α-cristobalite SiO₂(101) with a single-silanol surface concentration of 4.9 × 10¹⁴ cm⁻², reaction Zn-O-H* + ZrCl4 → Zn-O-ZrCl3* + HCl (next cycle's ligand exchange; following O-H* + ZnMe2 → O-ZnMe* + CH4 and then O-ZnMe* + H2O → O-Zn(OH)* + CH4; the grafted Zn is bonded to one O and one OH of the surface), 1.63 nm² cell / HSE06-D3(BJ)//r2SCAN+rVV10 (remark: not checked against measurements) / reactant adsorption energy (negative if bound): -1.91 eV / E(separated products) − E(separated reactants): -0.56 eV / reaction energy at the best site found, after byproduct desorption and relative to the separated reactants: -0.63 eV / energy of reaction with all products still adsorbed, relative to the isolated reactants: -1.00 eV / desorption energy of the gas-phase product: 0.44 eV
H-covered Ge(110) with one adatom bound to each topmost Ge, etch step (*Ge)(*GeH)GeF2 + H2O(g) → (*Ge)GeF2(OH) + *GeH2 (H2O breaking the Ge-Ge chain bond; once the site has reacted with 1 HF), 1.36 nm² cell / HSE06-D3(BJ)//r2SCAN+rVV10 with a ωB97M-V cluster correction (remark: not checked against measurements) / reactant adsorption energy (negative if bound): -0.30 eV / relative energy of the product (separated reactants = 0): 0.34 eV
otherwise H-passivated Si(001)-2×1 surface, reaction H2S(g) → SH* + H* (dissociative adsorption) at neighbouring atoms of two dimers in one row (bare Si and bare Si), 2.36 nm² cell / r2SCAN+rVV10 (remark: not checked against measurements) / adsorption energy before reaction (negative if bound): -0.20 eV / product energy referenced to the separated reactants: -2.85 eV